{"formula": "Mg2SeTe", "sg": "R-3m", "case": "neutral interstitial Mg (Mg_i), 52-atom supercell", "xc": "r²SCAN+rVV10", "remark": "doubtful: the moment doesn't fit the electron count, so bands are partly filled on this k-mesh", "net spin moment of the cell [μB]": 1, "largest spin moment on one atom [μB]": 0.029}
{"formula": "cubic perovskite BaMoO3", "sg": "Pm-3m", "case": "Ce substituting for Ba, 25% Ce", "xc": "rMS-RPBEl", "remark": "doubtful", "net spin moment of the cell [μB]": 0.134}